Simulation summary

[DFT-HSE06] NaBa2Ni3O6 [Fmmm], neutral Ba vacancy (10-fold site), 24-atom cell (remark: doubtful): computed widest gap near the Fermi level = 1.844 eV
[DFT-r2SCAN] Fe3NbLi4O12 [P2], Co atom occupying a Fe lattice site (site 2 of 3), 1 in 6 (remark: not the ground state): computed widest gap near the Fermi level = 0.209 eV, computed gap between filled and empty levels = 0.189 eV
[DFT (LDA)] RhAsS [Pca21], Ir atom occupying a Rh lattice site, 1 in 8: computed widest gap near the Fermi level = 1.140 eV, computed gap between filled and empty levels = 1.140 eV [measured: undoped RhAsS (phase not stated): band gap = 1.2 eV]
[GW (G0W0 from r2SCAN)] tantalum nitride [I41md], P atom occupying a N lattice site, 1 in 18 (remark: doubtful: the k-points may have missed a band edge, or a crossing of bands): computed widest gap near the Fermi level = 0.633 eV, computed gap between filled and empty levels = 0.633 eV [measured: undoped TaN (ε, hexagonal, P-62m): band gap = 0 eV (a metal, no gap)]
[B1WC] AlGaCaS4 [Cmcm], neutral S self-interstitial, 56-atom cell: computed widest gap near the Fermi level = 2.893 eV, computed gap between filled and empty levels = 2.893 eV
[DFT-r2SCAN] sodium hexatitanate [C2/m]: computed widest gap near the Fermi level = 3.461 eV, computed gap between filled and empty levels = 3.461 eV [measured: band gap = 3.5 eV (powder)]
[HSE06+D3(BJ)] PtHf2S4Se2 [P3m1], neutral Se antisite on the S site (site 1 of 4), 36-atom cell: computed widest gap near the Fermi level = 1.027 eV, computed gap between filled and empty levels = 1.027 eV
[LC-ωPBE] PbSn11Si2O16 [Pmm2]: computed widest gap near the Fermi level = 6.635 eV, computed gap between filled and empty levels = 6.635 eV